## Mn₃Cr₂V₄ [P3̄m1]
PBEsol results
density of states within about 0.4 eV of the Fermi level: 0.758 states/eV per atom

## Fe3Al [Fm-3m], Ru substituting for Fe (next to 8 Fe), 1 in 24
BEEF-vdW results
density of states within about 0.4 eV of the Fermi level: 0.986 states/eV per atom
spin polarisation near the Fermi level: -43.56 %
net spin moment of the cell: 49.28 μB
largest spin moment on one atom: 2.431 μB

## RhIrSr₆ [Amm2], neutral V_Sr (site 3 of 4), 24-atom host supercell
OFR2 results
density of states within about 0.4 eV of the Fermi level: 0.607 states/eV per atom

## Co₂GeO₄ [Fd3̄m], neutral Co_Ge, 28-atom host supercell
LDA results
density of states within about 0.4 eV of the Fermi level: 0.911 states/eV per atom
spin polarisation near the Fermi level: -53.88 %
net spin moment of the cell: 26.95 μB
largest spin moment on one atom: 2.542 μB

## Heusler InPd₂Dy
r²SCAN results
density of states within about 0.4 eV of the Fermi level: 1.453 states/eV per atom
spin polarisation near the Fermi level: -66.25 %
largest spin moment on one atom: 4.844 μB

## Sc₉Mg₃O₂ [P3̄m1]
BEEF-vdW results
density of states within about 0.4 eV of the Fermi level: 1.013 states/eV per atom

## Ru₅Co₃Zr₆Mg₂ [Pm]
r²SCAN results
density of states within about 0.4 eV of the Fermi level: 0.334 states/eV per atom
energy of mixing from MgZr3Ru4 and MgZr3Co4 in the R-3m structure: 21.21 meV/atom

## Sn₄In₂CuAu [P3m1], neutral V_Sn (next to 3 Au and 3 Cu), 32-atom host supercell
PBEsol results
density of states within about 0.4 eV of the Fermi level: 0.484 states/eV per atom

## A15 AuTa₃, vanadium replacing Au, 6.25% V-doped
TM results
density of states within about 0.4 eV of the Fermi level: 1.033 states/eV per atom

## AuAsTe [P-1], neutral As interstitial, 30-atom cell
PBEsol results
density of states within about 0.4 eV of the Fermi level: 0.362 states/eV per atom

## Hf₆Sc₉As₂N₁₀ [Cm], near configuration
BEEF-vdW results
density of states within about 0.4 eV of the Fermi level: 0.343 states/eV per atom

## SnHf₄C₂Se [P6̄m2]
r²SCAN results
density of states within about 0.4 eV of the Fermi level: 0.280 states/eV per atom

## LaNi6Cu6 [C2/m], Au substituting for Ni (12-fold site), 1 in 12
HSE06 results
density of states within about 0.4 eV of the Fermi level: 0.395 states/eV per atom

## Mn₂V₆Zr [C2/m]
PBEsol results
density of states within about 0.4 eV of the Fermi level: 1.072 states/eV per atom

## cubic perovskite BaMoO3 [Pm-3m]
HSE06 results
density of states within about 0.4 eV of the Fermi level: 0.292 states/eV per atom

## GaZr₂ [P6₃/mmc]
r²SCAN results
density of states within about 0.4 eV of the Fermi level: 0.877 states/eV per atom

## CoIrSc₂ [Fm3̄m], neutral Co_Ir, 32-atom host supercell
r2SCAN+rVV10 results
density of states within about 0.4 eV of the Fermi level: 0.400 states/eV per atom
spin polarisation near the Fermi level: -7.35 %
net spin moment of the cell: 3.183 μB
largest spin moment on one atom: 1.264 μB

## Sn6GaGe8C3 [P1], far pair
r2SCAN-L results
density of states within about 0.4 eV of the Fermi level: 0.118 states/eV per atom

## NiRh₄ [I4/m], neutral Ni_Rh, 30-atom host supercell
r2SCAN+rVV10 results
density of states within about 0.4 eV of the Fermi level: 1.508 states/eV per atom

## Cu₂Ag [Fd3̄m], Au_Ag, on 1 of 8 sublattice sites
HISS results
density of states within about 0.4 eV of the Fermi level: 0.225 states/eV per atom

## Co2AlSi2 [P-3m1], Mo substituting for Co, 8.33% Mo
HSE06 results
density of states within about 0.4 eV of the Fermi level: 0.261 states/eV per atom

## AlHf₂Si₂ [Immm], neutral V_Si, 30-atom host supercell
r2SCAN+SOC results
density of states within about 0.4 eV of the Fermi level: 0.333 states/eV per atom

## Ba2AgZn4Ge3 [P-4m2], In substituting for Ag, 1 in 4
optB88-vdW results
density of states within about 0.4 eV of the Fermi level: 0.322 states/eV per atom

## Ga₁₂ZrSc₃ [P4/mmm]
HSE06 results
density of states within about 0.4 eV of the Fermi level: 0.309 states/eV per atom